{"formula": "Rb3SbF6", "sg": "R3", "case": "+2% biaxial strain in the (0001) plane", "xc": "r2SCAN", "strain energy [meV atom⁻¹]": 2.451, "average in-plane normal stress (+ tensile, − compressive) [GPa]": 1.190}
{"formula": "8H-ZnS", "case": "+1.2% biaxial strain in the (11-20) plane", "xc": "Stillinger-Weber (force field)", "strain energy [meV atom⁻¹]": 1.684, "average in-plane normal stress (+ tensile, − compressive) [GPa]": 1.133}